{"compound": "Mg8Pd40BiSb7", "space_group": "I4/mmm", "method": "r2SCAN", "density [g/cm³]": 9.66, "energy above competing phases [meV/atom]": 4, "cohesive energy [eV/atom]": 4.02, "states at Fermi level [per eV per atom]": 0.25}
{"compound": "PdSbO4", "space_group": "I41md", "method": "r2SCAN", "density [g/cm³]": 6.99, "energy above competing phases [meV/atom]": -2, "cohesive energy [eV/atom]": 4.05, "states at Fermi level [per eV per atom]": 0.12}
{"compound": "tetragonal LiYF4", "method": "r2SCAN+rVV10", "density [g/cm³]": 4.05, "energy above competing phases [meV/atom]": 2, "cohesive energy [eV/atom]": 5.68, "observed": "density = 3.995 g/cm³ (single crystal)"}
{"compound": "Y3MnAu5", "space_group": "R-3", "method": "r2SCAN", "density [g/cm³]": 11.42, "energy above competing phases [meV/atom]": 16, "cohesive energy [eV/atom]": 4.45, "states at Fermi level [per eV per atom]": 0.54}
{"compound": "ScSe2", "space_group": "C2/m", "method": "r2SCAN", "density [g/cm³]": 4.59, "energy above competing phases [meV/atom]": 58, "cohesive energy [eV/atom]": 4.61}
{"compound": "Pb16AuZr12Ti3O48", "space_group": "P1", "method": "r2SCAN", "density [g/cm³]": 8.10, "energy above competing phases [meV/atom]": 59, "cohesive energy [eV/atom]": 5.86}
{"compound": "MgHfSb", "space_group": "I4/mmm", "method": "r2SCAN", "density [g/cm³]": 7.82, "energy above competing phases [meV/atom]": 35, "cohesive energy [eV/atom]": 4.02, "states at Fermi level [per eV per atom]": 0.43}
{"compound": "Ir3Si", "space_group": "I4/mcm", "method": "r2SCAN", "density [g/cm³]": 18.31, "energy above competing phases [meV/atom]": 29, "cohesive energy [eV/atom]": 6.91, "states at Fermi level [per eV per atom]": 0.58, "observed": "density = 18.52 g/cm³ (SeTl type)"}